Simulation summary

TASK run on Zn2CdMg2Se5 (I-4m2) finished: conduction-band effective mass = 0.23 m_0
r²SCAN run on MnLi2SiSe4 (I-42m), +0.75% biaxial strain in the (001) plane finished: conduction-band effective mass = 1.49 m_0
HSE run on Cd3BePb2Se6 (P3m1) finished: conduction-band effective mass = 0.64 m_0
GGA-PBEsol run on AgBC4N4 (P-43m), at 3 GPa finished: conduction-band effective mass = 2.95 m_0
PBEsol+D3 run on H5PCl2 (Imm2) (remark: doubtful) finished: conduction-band effective mass = 0.97 m_0
GGA-PBEsol run on MoAg2LiO3F3 (R3) finished: conduction-band effective mass = 2.25 m_0
PBEsol+D3(BJ) run on AlGa2P3 (Cm), -1% biaxial strain in the (010) plane (remark: doubtful) finished: conduction-band effective mass = 0.29 m_0
r²SCAN+D3(BJ)-ATM run on Ba2Si3O8 (P2_1) finished: conduction-band effective mass = 0.47 m_0
r²SCAN+D3(BJ) run on Al2TeSe4 (C2/m) finished: conduction-band effective mass = 0.30 m_0
rVV10 run on C9H5N (P-1), -0.75% biaxial strain in the (001) plane (remark: doubtful) finished: conduction-band effective mass = 1.31 m_0
vdW-DF-C09 run on 15R-ZnS, -0.75% uniaxial strain along [0001] finished: conduction-band effective mass = 0.16 m_0 [experimental value: unstrained ZnS (phase not stated): electron mass = 0.28 m_e (300 K)]
GGA-PBEsol run on SnHfS4 (P-4m2) finished: conduction-band effective mass = 0.59 m_0
EV93 run on C12H12CrO6 (R3) (remark: doubtful: the result may have an error that comes from the set-up or the analysis) finished: conduction-band effective mass = 5.66 m_0
r²SCAN+D3(BJ) run on H4Hg2As2BrCl (Pmm2) finished: conduction-band effective mass = 0.43 m_0
MGGAC run on GaAl3Se6 (Cm), -1.5% biaxial strain in the (001) plane finished: conduction-band effective mass = 0.44 m_0
TASK run on SnGe2O6 (P-31m) finished: conduction-band effective mass = 0.26 m_0